Calculated properties

harmonic transition-state theory on RPBE//rev-vdW-DF2 run on SiCl₂I₂(ads) → SiCl₂I(ads) + I(ads) on CoSi(100) with mixed Co/Si termination (remark: an adsorbed state has a lower form, perhaps behind a barrier) finished: log10 of the forward rate constant in s⁻¹ (200 °C) = 11.4, log10 of the forward rate constant in s⁻¹ (300 °C) = 11.6, log10 of the forward rate constant in s⁻¹ (400 °C) = 11.8
harmonic transition-state theory on rev-vdW-DF2 run on cyclo[CH₂CH₂CH₂CH₂CH]* → cyclo[CH₂CH₂CH₂CHCH]* + H* on Ir(111) (remark: this method missed its lab check on barriers) finished: log10 of the forward rate constant in s⁻¹ (200 °C) = 10.3, log10 of the forward rate constant in s⁻¹ (300 °C) = 10.8, log10 of the forward rate constant in s⁻¹ (400 °C) = 11.1, log10 of the backward rate constant in s⁻¹ (300 °C, per site at unit coverages) = 6.4